Computed values

We ran DFT-r2SCAN on a neutral Pd vacancy in Ag$_{7}$Pd$_{2}$Ca$_{3}$ [C2/m] (36-atom cell, from the pure elements) and found that its formation energy is 1.06 eV.
We ran DFT-r2SCAN on the (100) surface of LaRhPdP2 [P4/nmm] (4.2 Å film) and found that its density of states within about 0.2 eV of the Fermi level is 0.799 states/eV per atom.
We ran HISS on a LiKS(100) slab [P4/nmm] (12.8 Å film) and found that its calculated smallest direct gap is 3.797 eV.
When a neutral Ga vacancy (site 1 of 2) in Ga$_{4}$GeSiO$_{10}$ [P$\bar{1}$] (32-atom cell) is calculated with M06-SX (remark: doubtful: the cell, or its vacuum, may be too small for this result), the calculated widest gap near the Fermi level is 1.965 eV and the calculated gap between filled and empty levels is 1.965 eV.
When a neutral Ba vacancy (next to 2 Ge, 3 I and 1 Te) in Ba4GeTeI2 [P2/m] (32-atom cell) is calculated with DFT-r2SCAN, the mean outward shift of the defect site's first shell of neighbours is 0.125 Å and the largest shift of a host atom is 0.231 Å.
When a Ti$_{2}$HfO(100) slab [Cmmm] (11.4 Å film) is calculated with optB86b-vdW+U, the density of states within about 0.2 eV of the Fermi level is 0.837 states/eV per atom.
We ran PET-OMat-S (machine-learned potential) on NbCoGe$_{2}$ [P4/nmm] and found that its formation energy is -0.31 eV per atom.
We ran PET-OMat-S (machine-learned potential) on substitutional P on the Se site (site 4 of 7) in Zr$_{3}$Hf$_{2}$Se$_{7}$Te$_{3}$ [P1] (1 in 14) (remark: doubtful: it includes the strain energy of another functional's geometry) and found that its substitution energy is 1.55 eV.
We ran DFT-HSE06 on a thin (101)-oriented layer of InAg$_{2}$Sr$_{2}$ (about 9 Å thick (on the ordered crystal's own axes), with Na for the outermost Sr) (remark: doubtful) and found that its density of states within about 0.2 eV of the Fermi level is 0.543 states/eV per atom.
When ZnTa2O6 [P42/mnm] is calculated with MACE-MPA-0+D3(BJ) (machine-learned potential), the bulk modulus is 190 GPa.
When Ti$_{4}$Hf$_{3}$CN$_{6}$ [R3m] is calculated with PET-OMAD-S (machine-learned potential), the bulk modulus is 254 GPa.
We ran r2SCAN+rVV10 on Zn substituting for Te in hexagonal GaTe [P63/mmc] (1 in 16) (remark: doubtful: it includes the strain energy of another functional's geometry) and found that its substitution energy is 2.62 eV.